LaNi₄Sc in F4̄3m, neutral La-site vacancy, 24-atom supercell | r2SCAN | average outward displacement of the defect's nearest neighbors -0.194 angstrom | largest host-atom relaxation distance 0.836 angstrom
ordered W₀.₅Mo₀.₅Te₂ in Cmm2, nanosheet, 3 ML | LDA | conduction band minimum below the vacuum level 4.04 eV